First-principles data

Crystal	Symmetry	Case	Method	Vacuum work function [eV]
WIr₂Ga	P4/mmm, no. 123	(110)-oriented surface, 8.0 Å film	r²SCAN	4.82